G0W0 from r²SCAN (with r²SCAN's spin-orbit coupling added) predicts that HgIn2Te4 [P212121] has a theoretical minimum direct band gap (G0W0+SOC) of 1.08 eV and a theoretical energy of the minimum direct gap above E$_g$ in G₀W₀ with SO coupling of 0.00 eV.